crystal & case & method & remark & length of the breaking C-H bond in the transition state [Å] & forming H-O bond distance at the TS [Å] & magnitude of the imaginary frequency at the transition state in the rigid-slab approximation [cm⁻¹] & net Bader charge on the adsorbate in the activated complex [e] & ZPE difference between transition state and initial state [eV] \\
\hline
reaction Rh(EtCp)(cod)* + O* → Rh(cyclo[C(CHCH3)CHCHCHCH])(cod)* + OH* on Rh(211) & cod: 1,5-cyclooctadiene & rev-vdW-DF2 & the barrier may be far too high, as the path may not begin at the reactant's lowest pose & 1.36 & 1.20 & 1405 & -0.80 & -0.21 \\